First-principles data

Within r²SCAN, Ag at the Σ7 (321) symmetric tilt boundary with a [-111] tilt axis in bcc molybdenum (taking the place of molybdenum atoms, 2.69 solute atoms per square nanometre) (remark: the solute changed the boundary's structure) is found to have a shortest Ag-Mo contact of 2.76 Å, a net atomic charge of the Ag solute from Bader analysis of -0.50 e and a solute-induced expansion normal to the boundary (relative to the clean boundary) of 0.04 Å.